Computed values

According to HSE06 ΔSCF on r2SCAN geometries, a Se monovacancy neighboring Mo substituting for W in 2H-tungsten diselenide (2H polytype, at the measured lattice, charge 0, atom: Se with 1 Mo at 2.49 Å and 2 W at 2.49 Å, 2.5 Å from the defect) (remark: such values missed their lab check, which had only other elements) has a core-level Se 3d binding-energy shift (relative to the perfect crystal) of -0.12 eV.